## TaZrN, (100)-oriented film, approximately 8 Å thick, with Nb on the outermost Zr sites
AM05 results
near-Fermi-level density of states (DOS, window half-width ≈ 0.2 eV): 0.789 states/eV per atom

## AuCu3-type YIn3 (space group Pm-3m), (111) surface, 8.1 Å film
r²SCAN results
remark: doubtful
near-Fermi-level density of states (DOS, window half-width ≈ 0.2 eV): 0.592 states/eV per atom

## GeGa2Te4 (space group R3m)
rVV10 results
remark: doubtful
near-Fermi-level density of states (DOS, window half-width ≈ 0.2 eV): 0.300 states/eV per atom

## Ta3Ge4Si2 (space group C2)
MS2 results
near-Fermi-level density of states (DOS, window half-width ≈ 0.2 eV): 0.388 states/eV per atom

## TiCoNi2Al2 (space group Amm2)
r²SCAN+rVV10 results
near-Fermi-level density of states (DOS, window half-width ≈ 0.2 eV): 0.596 states/eV per atom

## zinc blende GaBi
PBE+D3(BJ) results
near-Fermi-level density of states (DOS, window half-width ≈ 0.2 eV): 0.116 states/eV per atom

## (110)-oriented B2 ScAl surface, t_film = 7.1 Å
WC results
near-Fermi-level density of states (DOS, window half-width ≈ 0.2 eV): 1.043 states/eV per atom

## SrHg, (110)-oriented film, approximately 8 Å thick, with Ba on the outermost Sr sites
GGA-PBEsol results
near-Fermi-level density of states (DOS, window half-width ≈ 0.2 eV): 1.052 states/eV per atom

## HfNbC2 (space group P-6m2), (11-20) surface, 9.6 Å film
GGA-PBEsol results
near-Fermi-level density of states (DOS, window half-width ≈ 0.2 eV): 0.617 states/eV per atom

## (110)-oriented rock salt InP surface (space group Fm-3m), t_film = 3.9 Å
GGA-PBEsol results
near-Fermi-level density of states (DOS, window half-width ≈ 0.2 eV): 0.287 states/eV per atom

## NiSe (space group P4/nmm)
LDA results
near-Fermi-level density of states (DOS, window half-width ≈ 0.2 eV): 1.073 states/eV per atom
mean Fermi velocity ⟨vF⟩: 3.125 10⁵ m/s

## Cu, (0001)-oriented film, approximately 13 Å thick, with Ir on the outermost Cu sites
SCAN results
near-Fermi-level density of states (DOS, window half-width ≈ 0.2 eV): 0.697 states/eV per atom

## Cr, (111)-oriented film, approximately 7 Å thick, with V on the outermost Cr sites
GGA-PBEsol results
near-Fermi-level density of states (DOS, window half-width ≈ 0.2 eV): 1.066 states/eV per atom

## W3GeSi5 (space group Fmm2), (010) surface, 6.9 Å film
LDA results
near-Fermi-level density of states (DOS, window half-width ≈ 0.2 eV): 0.717 states/eV per atom

## PtAl, (001) film, about 7 Å thick, with Ga for the outermost Al
GGA-PBEsol results
near-Fermi-level density of states (DOS, window half-width ≈ 0.2 eV): 0.324 states/eV per atom

## (11-20)-oriented AuAg surface (space group R-3m), t_film = 4.4 Å
GGA-PBE results
near-Fermi-level density of states (DOS, window half-width ≈ 0.2 eV): 0.272 states/eV per atom

## (110)-oriented TiTaSi4 surface (space group C2/m), t_film = 10.3 Å
WC results
near-Fermi-level density of states (DOS, window half-width ≈ 0.2 eV): 0.461 states/eV per atom

## (010)-oriented W3Ge2Si4 surface (space group C2/m), t_film = 4.6 Å
GGA-PBE results
near-Fermi-level density of states (DOS, window half-width ≈ 0.2 eV): 0.762 states/eV per atom

## (0001)-oriented TaGe2 surface (space group P6222), t_film = 4.5 Å
r²SCAN results
near-Fermi-level density of states (DOS, window half-width ≈ 0.2 eV): 0.515 states/eV per atom

## TiPtNiAl3 (space group Amm2)
WC results
near-Fermi-level density of states (DOS, window half-width ≈ 0.2 eV): 0.512 states/eV per atom

## (100)-oriented Al2Cd surface (space group I4/mmm), t_film = 10.6 Å
PW91 results
near-Fermi-level density of states (DOS, window half-width ≈ 0.2 eV): 0.389 states/eV per atom

## (001)-oriented ordered PdGe0.5Si0.5 surface (space group P21), t_film = 5.4 Å
GGA-PBE results
remark: doubtful
near-Fermi-level density of states (DOS, window half-width ≈ 0.2 eV): 0.265 states/eV per atom

## CoAgCu2 (space group P-6m2)
r²SCAN results
near-Fermi-level density of states (DOS, window half-width ≈ 0.2 eV): 0.524 states/eV per atom
mean Fermi velocity ⟨vF⟩: 5.428 10⁵ m/s
electron spin polarization in an energy window around EF: -41.68 %
maximum spin magnetic moment on a single atom: 1.994 Bohr magnetons

## SnCuO2 (space group P4mm), two-dimensional (2D) nanosheet, N = 2 layers
PBE+D3(BJ) results
remark: doubtful
near-Fermi-level density of states (DOS, window half-width ≈ 0.2 eV): 0.305 states/eV per atom